Computed values

Formula & Symmetry & System & Method & Result \\
\hline
B2 AuMg & - & +3.6% [001] uniaxial strain, lateral dimensions fixed & PET-OMat-S (machine-learned potential) & lowest optical phonon at the zone centre (negative if imaginary) 170.5 cm⁻¹ \\
TiHfCN & P4/mmm & +0.75% biaxial strain parallel to (001) & DFT (PBEsol) & density of states within about 0.2 eV of the Fermi level 0.296 states/eV per atom; mean Fermi velocity 6.655 10⁵ m/s \\